Simulation summary

- TaPt3Ni (space group C2/c): r2SCAN calculated bandgap energy 0.00 eV
- Li3Al2GaO6 (space group C2/m): LDA calculated bandgap energy 5.20 eV
- Ag3Hg2In3Te2Se6 (space group P1): HISS calculated bandgap energy 0.95 eV
- RuPdGa2 (space group P4/mmm): r2SCAN calculated bandgap energy 0.00 eV
- ordered Bi2Sn0.5Si0.5O5 (space group Cm): HSE06 calculated bandgap energy 3.53 eV
- La4Pt3AuGe8 (space group Cm): r2SCAN calculated bandgap energy 0.00 eV
- MgHgGe2As4 (space group C2): HSE06 calculated bandgap energy 0.69 eV
- Ti4AgZn, (110) surface slab, about 8 Å thick: PBEsol calculated bandgap energy 0.00 eV